First-principles data

| Formula | Symmetry | Case | Theory | Remark | Heat of formation [eV per atom] | measured |
|---|---|---|---|---|---|---|
| LaScAl2O6 | P4/mmm, tetragonal | - | DFT (PBEsol) | - | -3.13 | - |
| CoTaMo4 | Cmmm, orthorhombic | - | r2SCAN meta-GGA | - | 0.10 | - |
| PdNi5B2 | Immm, orthorhombic | - | RPA@PBEsol | doubtful: it includes the strain energy of another functional's geometry | -0.09 | - |
| Zn6NSbBi2 | Fm-3m, cubic | - | vdW-DF2 | - | 0.28 | - |
| NpB2Ge | R-3m, rhombohedral | - | r2SCAN meta-GGA | doubtful: it includes the strain energy of another functional's geometry | 0.13 | - |
| BaSrPt2Sn6 | Amm2, orthorhombic | - | r2SCAN meta-GGA | - | -0.69 | - |
| Ag3Rh3Cu6Al4 | Cm | - | DFT (PBEsol) | - | -0.27 | - |
| PtCu3Al6 | P3m1, trigonal | - | vdW-DF-C09 | doubtful: it includes the strain energy of another functional's geometry | -0.34 | - |
| Re2MoS6 | - | sheet | DFT (PBEsol) | - | -0.53 | - |
| Rb2O8IBr | I-4m2, tetragonal | - | MACE-MPA-0+D3(BJ) (machine-learned potential) | - | -0.84 | - |
| Ag2FeCuAs2O8 | P-4, tetragonal | - | DFT (PBEsol) | - | -0.85 | - |
| HfTiP | P-62m, hexagonal | - | DFT (PBEsol) | - | -1.19 | - |
| Co2PtNi8 | C2/m | - | optPBE-vdW | doubtful: it includes the strain energy of another functional's geometry | -0.02 | - |
| Ta2NbGe3C6 | P3m1, trigonal | - | r2SCAN meta-GGA | - | 0.23 | - |
| In3Al2P5 | R3m, rhombohedral | - | optPBE-vdW | doubtful: it includes the strain energy of another functional's geometry | -0.39 | - |
| Ta4Pt5Pd | P4/mmm, tetragonal | - | optB88-vdW | doubtful: it includes the strain energy of another functional's geometry | -0.56 | - |
| Na4GaBr5 | C2/m, monoclinic | - | DFT (PBEsol) | - | -1.46 | - |
| PdGe4 | P3121, trigonal | - | r²SCAN+rVV10 | doubtful: it includes the strain energy of another functional's geometry | 0.03 | - |
| Sb5Te2 | I4/mmm | - | r²SCAN+D3(BJ) | - | 0.22 | - |
| InGaPSb | P3m1, trigonal | - | SevenNet-l3i5 (machine-learned potential) | - | -0.21 | - |
| Fe4Pt3Ag2 | C2/m | - | BEEF-vdW | doubtful: it includes the strain energy of another functional's geometry | 0.08 | - |
| CsCl-type RuSi | Pm-3m | - | RPA@r²SCAN | - | -0.58 | RuSi (phase not stated): formation enthalpy -84.5 kJ/mol (298 K) |
| Hf3Co4Ga | P4/mmm, tetragonal | - | DFT (PBEsol) | - | -0.40 | - |
| FeVP2O8F2 | P-1, triclinic | - | DFT (PBEsol) | - | -2.18 | - |